Computed values

When a (101)-oriented V2MoRu3 surface (P4/mmm, No. 123) (slab thickness = 11.1 Å) is calculated with hybrid DFT (HSE06), the magnetic moment per atom is 0.14 μ_B/atom.
When the (010) surface of IrF4 (Fdd2) (16.7 Å film) is calculated with hybrid DFT (HSE06), the magnetic moment per atom is 0.31 μ_B/atom.
When the (110) surface of MnNiSn (F-43m) (10.2 Å film) is calculated with optB86b-vdW, the magnetic moment per atom is 1.28 μ_B/atom.
We ran hybrid DFT (HSE06) on a (110)-oriented Ni5Cu surface (P4/mmm, No. 123) (slab thickness = 5.2 Å) (remark: doubtful: the cells may be in different spin or electronic states, so their differences needn't come from the stated change) and found that its magnetic moment per atom is 0.75 μ_B/atom.
When PtRh4Ni3 (Pmm2, No. 25) is calculated with DFT (r2SCAN), the magnetic moment per atom is 0.65 μ_B/atom.
We ran sX-LDA on KGeVCl6 (P312, No. 149) and found that its magnetic moment per atom is 0.22 μ_B/atom.
We ran hybrid DFT (HSE06) on Tm2Au2In (P4/mbm, No. 127) and found that its magnetic moment per atom is 0.85 μ_B/atom.
When a (0001)-oriented MgCrO3 surface (R-3, No. 148) (slab thickness = 9.1 Å) is calculated with HSEsol, the magnetic moment per atom is 0.40 μ_B/atom.